[r2SCAN] Ca4Fe6O16Re (Fmm2): net magnetic moment μ = 0.04 μB per atom
[PBE0@PBE] Cd3Mg2O8Zn3 (P3m1), ε_[0001] = +1.2%, uniaxial: calculated minimum vertical band gap = 2.379 eV
[r2SCAN] W3Nb3PtAg (Pmmm), on the lattice of W3Mo3PtAg: calculated Eg = 0.00 eV
[PBEsol] W2ReO9 (P-3m1), +2.4% biaxial strain in the (0001) plane: average volume per atom = 13.9 A^3/atom